Calculated properties

| compound | functional | remark | shortest Rh(adsorbate)–Rh(surface) bond length [Å] | nearest surface Rh distance from adsorbate Cl [Å] | nearest surface Rh distance from adsorbate P [Å] | adsorbate Rh–Cl bond length [Å] | adsorbate Rh–P bond length [Å] | longest F–P bond in the adsorbed species [Å] |
|---|---|---|---|---|---|---|---|---|
| adsorbed RhCl(PF3)2 on Rh(100) | rev-vdW-DF2 | a bond is so stretched that an adsorbate may be little more than its pieces; some starts fell apart, so it may be short-lived | 2.50 | 2.38 | 2.16 | 2.66 | 2.15 | 1.59 |